crystal	symmetry	case	theory	density of electronic states g(E) within roughly 0.4 eV on either side of the Fermi level [states/eV per atom]
orthorhombic ordered NbAs$_{0.5}$P$_{0.5}$	Imm2	neutral phosphorus antisite on the arsenic site, in-plane biaxial strain of +2%, (001)-oriented ({001} in the tetragonal setting), supercell size 36 atoms	r²SCAN	0.255